{"formula": "K₃Mg₂MnF₉", "sg": "P3̄m1, No. 164", "xc": "r²SCAN+U", "hull distance [meV per atom]": 1, "D_calc [g cm⁻³]": 3.27}
{"formula": "Sc6Pt2Ga", "sg": "Immm", "xc": "r²SCAN", "reflectance at 450 nm [%]": 46, "reflectance at 550 nm [%]": 52, "reflectance at 633 nm [%]": 55, "reflectance at 650 nm [%]": 56}
{"formula": "LaSbS₃", "sg": "Pnma, No. 62", "xc": "r²SCAN", "S 3p orbital occupancy per atom": 4.7, "sulfur 3p band centre (filled states only, valence band top at zero) [eV]": -2.48}
{"formula": "Fe₂Ni₅Al", "sg": "I4/mmm, No. 139", "xc": "r²SCAN", "absorption cross section per unit volume of a small sphere in water from 400 to 700 nm [μm²/μm³]": 15, "absorption cross section per unit volume of a small sphere in water from 700 to 1350 nm [μm²/μm³]": 4.3}
{"formula": "Sn₅Se₄S", "sg": "I4/mmm, No. 139", "xc": "r²SCAN+rVV10", "principal component of the electric field gradient at the sulfur site [×10²¹ V/m²]": 0.61, "EFG asymmetry parameter η at the S site": 0.00, "modulus of the sulfur nuclear quadrupole coupling e²Qq/h [MHz]": 1.02, "highest ν_NQR(S) [MHz]": 0.509}
{"formula": "Ti2Cu4GaAl", "sg": "P4/mmm", "xc": "r²SCAN", "compression modulus [GPa]": 150}
{"formula": "monoclinic germanium phosphide", "xc": "r²SCAN+rVV10", "calculated dE_g^dir/d ln V [eV]": 6.02, "bulk modulus (K) [GPa]": 19.4}
{"formula": "Ca2Ir2ZnAl", "sg": "Ibam", "xc": "r²SCAN", "average QTAIM atomic volume of Ca [Å^3]": 14.3, "average QTAIM atomic volume of Ir [Å^3]": 35.5, "average QTAIM atomic volume of Zn [Å^3]": 13.8, "average QTAIM atomic volume of Al [Å^3]": 6.4}
{"formula": "C₁₄H₁₆N₂S", "sg": "P1̄, No. 2", "xc": "r²SCAN+rVV10", "elastic tensor component C44 [GPa]": 9.5, "elastic tensor component C55 [GPa]": 9.1, "elastic tensor component C66 [GPa]": 6.3, "elastic tensor component C14 [GPa]": -1.1, "elastic tensor component C15 [GPa]": -1.0, "elastic tensor component C16 [GPa]": -0.7}
{"formula": "ZrVS4", "sg": "C2/m", "xc": "HSE", "calculated smallest direct band-gap energy Eg,dir [eV]": 0.67}
{"formula": "BaCdP", "sg": "C2/m, No. 12", "xc": "HSE", "calculated electronic band gap [eV]": 0.9}
{"formula": "β-calcium tetraborate", "xc": "GW (G₀W₀@r²SCAN)", "calculated electronic band gap [eV]": 10.7}
{"formula": "LaYRhPd", "sg": "Amm2, No. 38", "xc": "r²SCAN", "(ρλ)_max (worst transport axis) [×10⁻¹⁶ Ω m²]": 21.7}
{"formula": "FePt (iron platinum)", "sg": "C2/m, No. 12", "xc": "r²SCAN", "remark": "metallic, and in good metals electrons carry most of the heat", "K/μ": 3.28, "P-wave velocity VP [km/s]": 4.36, "transverse acoustic velocity [km/s]": 2.03, "average sound velocity [km/s]": 2.28, "θD [K]": 282, "minimum lattice thermal conductivity [W/mK]": 0.81, "measured": "FePt (L1_0, P4/mmm): Debye temperature 340 K (correlated Debye model)"}
{"formula": "Rb₃Sr₂NpSe₆", "sg": "C2/m, No. 12", "xc": "r²SCAN+rVV10", "largest spin magnetic moment in an atom-centered sphere [Bohr magnetons]": 2.67}
{"formula": "C₄H₆N₂O₃", "sg": "P2₁2₁2₁, No. 19", "xc": "r²SCAN+rVV10 shifted to the HSE06 gap", "refractive index in the long-wavelength limit": 1.64, "clamped-ion dielectric permittivity ε(∞)": 2.70, "refractive index n (λ = 589 nm)": 1.67, "long-wavelength birefringence": 0.218, "birefringence at 589 nm": 0.240, "V-number": 39}